Calculated properties

free-standing HfO2 slab (parent phase: monoclinic P21/c, orientation: (011), cation layers: 8), HF uptake: 3 per 37 Å² per face by LDA on r²SCAN+rVV10 geometries (remark: not checked against measurements; sensitive to the arrangement of H) => absolute electrostatic potential energy difference between the vacuum regions on either side of the slab 0.00 eV
a free-standing (101) film of 5 cation layers cut from tetragonal (P42/nmc) ZrO2, indexed on a 3.6 × 3.6 × 5.2 Å cell, with 1 H2O taken up on each face per 45 Å² cell by PBEsol on r²SCAN+rVV10 geometries (remark: not checked against measurements; sensitive to the arrangement of H) => absolute electrostatic potential energy difference between the vacuum regions on either side of the slab 0.00 eV
freestanding anatase (I41/amd) TiO2 (001) slab with 6 cation layers, 2×2 cell of area 57 Å², 3 O on each side replaced one-for-one with NH by PBEsol on r²SCAN+rVV10 geometries (remark: not checked against measurements; sensitive to the arrangement of H) => absolute electrostatic potential energy difference between the vacuum regions on either side of the slab 0.00 eV
free-standing Hf0.5Zr0.5O2 slab (parent phase: monoclinic P21/c, orientation: (001), cation layers: 6), Hf and Zr on alternating planes, each surface covered with 3 H2O per 27 Å² cell by r²SCAN on r²SCAN+rVV10 geometries (remark: not checked against measurements; some molecules are loosely bound and turn easily; sensitive to the arrangement of H) => absolute electrostatic potential energy difference between the vacuum regions on either side of the slab 0.25 eV